Simulation summary

Formula & Symmetry & Functional & Colour CIELAB (L*) & Colour CIELAB (a*) & Colour CIELAB (b*) & Colour CIELAB (C*) \\
\hline
Ta$_{2}$Pd$_{9}$Cu & No. 123 & r2SCAN & 83 & 0.00 & 2 & 2 \\
Sr$_{4}$Pt$_{2}$Au & No. 166 & r2SCAN & 65 & 2 & -12 & 12 \\